First-principles data

| Compound | Space group | Case | Theory | Theoretical smallest direct gap [eV] |
|---|---|---|---|---|
| Bi1 Ca1 Mg2 P1 (11-20) surface | P3m1 | thickness t = 6.7 Å | AM05 | 0.788 |